First-principles data

A (100) slab of RbCuO<sub>2</sub> in Cmcm (4.9 Å film) was studied in HISS, where its ionization energy equals 4.9 eV.
Within PBEsol, a (11-20) slab of hexagonal lanthanum oxysulfide (4.0 Å film) is found to have an ionization energy of 4.6 eV.